alpha-titanium in P63/mmc, hexagonal, N_i diffusion, path: the lowest for long-range travel | DFT-PBEsol (remark: this method missed its lab check) | migration volume (positive if pressure raises the barrier): 0.6 Å³ | slope of the migration barrier with tensile biaxial strain in the (001) plane: -62 meV/% | slope of the migration barrier with tensile strain under uniaxial stress along [100] (minimum over orientations): -99 meV/% | slope of the migration barrier with tensile strain under uniaxial stress along [100] (maximum over orientations): 23 meV/%
Nb in Im-3m, Al migration by the vacancy mechanism, path: the lowest for long-range travel, on Nb's site, paired with a vacancy of Nb | DFT-r2SCAN (remark: a rival form or path lies close; an unconfirmed saddle; the same calculation in PBEsol missed its lab check) | migration volume (positive if pressure raises the barrier): 1.5 Å³ | slope of the migration barrier with tensile biaxial strain in the (110) plane (minimum over orientations): -65 meV/% | slope of the migration barrier with tensile biaxial strain in the (110) plane (maximum over orientations): 50 meV/% | slope of the migration barrier with tensile strain under uniaxial stress along [100]: -5 meV/%
indium monophosphide (InP), vacancy-mediated Al diffusion on the In sublattice, path: the lowest for long-range travel, charge -3 | DFT-PBEsol (remark: the same calculation in r2SCAN missed its lab check) | migration volume (positive if pressure raises the barrier): -2.0 Å³ | slope of the migration barrier with tensile biaxial strain in the (001) plane (minimum over orientations): -41 meV/% | slope of the migration barrier with tensile biaxial strain in the (001) plane (maximum over orientations): 104 meV/% | slope of the migration barrier with tensile strain under uniaxial stress along [110] (minimum over orientations): -21 meV/% | slope of the migration barrier with tensile strain under uniaxial stress along [110] (maximum over orientations): 61 meV/%
germanium (Ge), S_i diffusion, path: the lowest for long-range travel, charge 0 | DFT-r2SCAN (remark: this method missed its lab check) | migration volume (positive if pressure raises the barrier): 4.6 Å³ | slope of the migration barrier with tensile biaxial strain in the (001) plane (minimum over orientations): -71 meV/% | slope of the migration barrier with tensile biaxial strain in the (001) plane (maximum over orientations): 47 meV/% | slope of the migration barrier with tensile strain under uniaxial stress along [110] (minimum over orientations): -66 meV/% | slope of the migration barrier with tensile strain under uniaxial stress along [110] (maximum over orientations): 47 meV/%
Cu in Fm-3m, H migration by the interstitial mechanism, path: the lowest for long-range travel | DFT-r2SCAN (remark: the same calculation in PBEsol missed its lab check) | migration volume (positive if pressure raises the barrier): 1.4 Å³ | slope of the migration barrier with tensile biaxial strain in the (111) plane (minimum over orientations): -44 meV/% | slope of the migration barrier with tensile biaxial strain in the (111) plane (maximum over orientations): -9 meV/% | slope of the migration barrier with tensile strain under uniaxial stress along [100]: -2 meV/%
cubic diamond (carbon), H_i diffusion, path: the lowest for long-range travel, charge -1 | DFT-HSE06 (remark: the same calculation in r2SCAN missed its lab check) | migration volume (positive if pressure raises the barrier): -0.5 Å³ | slope of the migration barrier with tensile biaxial strain in the (001) plane (minimum over orientations): -22 meV/% | slope of the migration barrier with tensile biaxial strain in the (001) plane (maximum over orientations): 128 meV/% | slope of the migration barrier with tensile strain under uniaxial stress along [110] (minimum over orientations): -135 meV/% | slope of the migration barrier with tensile strain under uniaxial stress along [110] (maximum over orientations): 114 meV/%
aluminium nitride (AlN), K_i diffusion, path: the lowest for long-range travel within one plane, charge +1 | DFT-HSE06 (remark: depends on the cell's size; a rival form or path lies close; not checked against measurements) | migration volume (positive if pressure raises the barrier): 4.4 Å³ | slope of the migration barrier with tensile biaxial strain in the (001) plane: -281 meV/% | slope of the migration barrier with tensile strain under uniaxial stress along [100] (minimum over orientations): -105 meV/% | slope of the migration barrier with tensile strain under uniaxial stress along [100] (maximum over orientations): -89 meV/%
wurtzite ZnO in P63mc, Cu migration by the interstitial mechanism, path: the lowest for long-range travel within one plane, charge +1 | DFT-HSE06 (remark: a rival form or path lies close; not checked against measurements) | migration volume (positive if pressure raises the barrier): -3.0 Å³ | slope of the migration barrier with tensile biaxial strain in the (001) plane: -4 meV/% | slope of the migration barrier with tensile strain under uniaxial stress along [100] (minimum over orientations): -5 meV/% | slope of the migration barrier with tensile strain under uniaxial stress along [100] (maximum over orientations): 7 meV/%
hafnium(IV) oxide (HfO2) in Pca21, orthorhombic, B_i diffusion, path: the lowest for long-range travel along one line, charge -1 | DFT-PBEsol (remark: a rival form or path lies close; not checked against measurements) | migration volume (positive if pressure raises the barrier): 3.8 Å³ | slope of the migration barrier with tensile biaxial strain in the (001) plane: -8 meV/% | slope of the migration barrier with tensile strain under uniaxial stress along [100]: -11 meV/%
4H-SiC in P63mc, B migration by the vacancy mechanism, path: the lowest for long-range travel within one plane, on C's site, paired with a vacancy of C, charge +1 | DFT-r2SCAN (remark: a rival form or path lies close; not checked against measurements) | migration volume (positive if pressure raises the barrier): 2.6 Å³ | slope of the migration barrier with tensile biaxial strain in the (001) plane: -80 meV/% | slope of the migration barrier with tensile strain under uniaxial stress along [100] (minimum over orientations): -187 meV/% | slope of the migration barrier with tensile strain under uniaxial stress along [100] (maximum over orientations): 144 meV/%
hexagonal lanthanum sesquioxide, Si_i diffusion, path: the lowest for long-range travel within one plane, charge 0 | DFT-HSE06 (remark: a rival form or path lies close; not checked against measurements) | migration volume (positive if pressure raises the barrier): 2.4 Å³ | slope of the migration barrier with tensile biaxial strain in the (001) plane: 38 meV/% | slope of the migration barrier with tensile strain under uniaxial stress along [100] (minimum over orientations): -28 meV/% | slope of the migration barrier with tensile strain under uniaxial stress along [100] (maximum over orientations): 74 meV/%
rutile tin(IV) oxide, F_i diffusion, path: the lowest for long-range travel along one line, charge +1 | DFT-r2SCAN (remark: a rival form or path lies close; not checked against measurements) | migration volume (positive if pressure raises the barrier): 0.7 Å³ | slope of the migration barrier with tensile biaxial strain in the (001) plane: -32 meV/% | slope of the migration barrier with tensile strain under uniaxial stress along [100] (minimum over orientations): -19 meV/% | slope of the migration barrier with tensile strain under uniaxial stress along [100] (maximum over orientations): 6 meV/%
monoclinic zirconium(IV) oxide in P21/c, monoclinic, Hf_i diffusion, path: the lowest for long-range travel along one line, charge +4 | DFT-HSE06 (remark: a rival form or path lies close; not checked against measurements) | migration volume (positive if pressure raises the barrier): 5.4 Å³ | slope of the migration barrier with tensile biaxial strain in the (001) plane: 83 meV/% | slope of the migration barrier with tensile strain under uniaxial stress along [100]: -59 meV/%
zinc-blende SiGe in F-43m, cubic, Br_i diffusion, an ordered alloy, path: the lowest for long-range travel, charge +1 | DFT-r2SCAN (remark: a rival form or path lies close; an unconfirmed saddle; not checked against measurements) | migration volume (positive if pressure raises the barrier): 3.7 Å³ | slope of the migration barrier with tensile biaxial strain in the (001) plane (minimum over orientations): -68 meV/% | slope of the migration barrier with tensile biaxial strain in the (001) plane (maximum over orientations): 61 meV/% | slope of the migration barrier with tensile strain under uniaxial stress along [110] (minimum over orientations): -52 meV/% | slope of the migration barrier with tensile strain under uniaxial stress along [110] (maximum over orientations): 64 meV/%
bixbyite diindium trioxide, vacancy-mediated Ca diffusion on the In sublattice, path: the lowest for long-range travel, charge -4 | DFT-r2SCAN (remark: the pair may not be bound; a rival form or path lies close; not checked against measurements) | migration volume (positive if pressure raises the barrier): -0.4 Å³ | slope of the migration barrier with tensile biaxial strain in the (001) plane (minimum over orientations): -69 meV/% | slope of the migration barrier with tensile biaxial strain in the (001) plane (maximum over orientations): 105 meV/% | slope of the migration barrier with tensile strain under uniaxial stress along [110] (minimum over orientations): -40 meV/% | slope of the migration barrier with tensile strain under uniaxial stress along [110] (maximum over orientations): 99 meV/%
gallium mononitride (GaN), vacancy-mediated Be diffusion on the Ga sublattice, path: the lowest for long-range travel within one plane, charge -4 | DFT-HSE06 (remark: the pair may not be bound; a rival form or path lies close; not checked against measurements) | migration volume (positive if pressure raises the barrier): 6.1 Å³ | slope of the migration barrier with tensile biaxial strain in the (001) plane: -175 meV/% | slope of the migration barrier with tensile strain under uniaxial stress along [100] (minimum over orientations): -80 meV/% | slope of the migration barrier with tensile strain under uniaxial stress along [100] (maximum over orientations): -49 meV/%
gold (Au), F_i diffusion, path: the lowest for long-range travel | RPBE (remark: the same calculation in PBEsol missed its lab check) | migration volume (positive if pressure raises the barrier): -0.3 Å³ | slope of the migration barrier with tensile biaxial strain in the (111) plane (minimum over orientations): -21 meV/% | slope of the migration barrier with tensile biaxial strain in the (111) plane (maximum over orientations): 9 meV/% | slope of the migration barrier with tensile strain under uniaxial stress along [100]: 0 meV/%
MnP-type nickel monosilicide in Pnma, orthorhombic, vacancy-mediated Au diffusion on the Ni sublattice, path: the lowest for long-range travel along one line | DFT-PBEsol (remark: a rival form or path lies close; not checked against measurements) | migration volume (positive if pressure raises the barrier): 3.1 Å³ | slope of the migration barrier with tensile biaxial strain in the (001) plane: -14 meV/% | slope of the migration barrier with tensile strain under uniaxial stress along [100]: 7 meV/%
cubic Y2O3 in Ia-3, Ge migration by the interstitial mechanism, path: the lowest for long-range travel, charge 0 | DFT-r2SCAN (remark: a rival form or path lies close; not checked against measurements) | migration volume (positive if pressure raises the barrier): 1.3 Å³ | slope of the migration barrier with tensile biaxial strain in the (001) plane (minimum over orientations): -148 meV/% | slope of the migration barrier with tensile biaxial strain in the (001) plane (maximum over orientations): 146 meV/% | slope of the migration barrier with tensile strain under uniaxial stress along [110] (minimum over orientations): -86 meV/% | slope of the migration barrier with tensile strain under uniaxial stress along [110] (maximum over orientations): 99 meV/%
α-quartz silicon(IV) oxide in P3221, trigonal, Hf_i diffusion, path: the lowest for long-range travel along one line, charge +4 | DFT-r2SCAN (remark: depends on the cell's size; a rival form or path lies close; not checked against measurements) | migration volume (positive if pressure raises the barrier): 9.2 Å³ | slope of the migration barrier with tensile biaxial strain in the (001) plane: -140 meV/% | slope of the migration barrier with tensile strain under uniaxial stress along [100] (minimum over orientations): -82 meV/% | slope of the migration barrier with tensile strain under uniaxial stress along [100] (maximum over orientations): -34 meV/%
elemental silicon (Si), S_i diffusion, path: the lowest for long-range travel, charge 0 | DFT-HSE06 (remark: the same calculation in r2SCAN missed its lab check) | migration volume (positive if pressure raises the barrier): -0.7 Å³ | slope of the migration barrier with tensile biaxial strain in the (001) plane (minimum over orientations): -97 meV/% | slope of the migration barrier with tensile biaxial strain in the (001) plane (maximum over orientations): 210 meV/% | slope of the migration barrier with tensile strain under uniaxial stress along [110] (minimum over orientations): -49 meV/% | slope of the migration barrier with tensile strain under uniaxial stress along [110] (maximum over orientations): 133 meV/%
molybdenum (Mo), vacancy-mediated Ru diffusion on the Mo sublattice, path: the lowest for long-range travel | DFT-PBEsol (remark: a rival form or path lies close; this method missed its lab check) | migration volume (positive if pressure raises the barrier): -0.2 Å³ | slope of the migration barrier with tensile biaxial strain in the (110) plane (minimum over orientations): -55 meV/% | slope of the migration barrier with tensile biaxial strain in the (110) plane (maximum over orientations): 40 meV/% | slope of the migration barrier with tensile strain under uniaxial stress along [100] (minimum over orientations): -14 meV/% | slope of the migration barrier with tensile strain under uniaxial stress along [100] (maximum over orientations): 10 meV/%
sapphire (aluminum(III) oxide), Ga_i diffusion, path: the lowest for long-range travel, charge +1 | DFT-HSE06 (remark: a rival form or path lies close; not checked against measurements) | migration volume (positive if pressure raises the barrier): -0.5 Å³ | slope of the migration barrier with tensile biaxial strain in the (001) plane: 23 meV/% | slope of the migration barrier with tensile strain under uniaxial stress along [100] (minimum over orientations): -49 meV/% | slope of the migration barrier with tensile strain under uniaxial stress along [100] (maximum over orientations): 50 meV/%
α-quartz GeO2 in P3121, N migration by the vacancy mechanism, path: the lowest for long-range travel, on O's site, paired with a vacancy of O, charge -1 | DFT-r2SCAN (remark: a rival form or path lies close; depends on the cell's size; not checked against measurements) | migration volume (positive if pressure raises the barrier): 13.7 Å³ | slope of the migration barrier with tensile biaxial strain in the (001) plane: -52 meV/% | slope of the migration barrier with tensile strain under uniaxial stress along [100] (minimum over orientations): -40 meV/% | slope of the migration barrier with tensile strain under uniaxial stress along [100] (maximum over orientations): -4 meV/%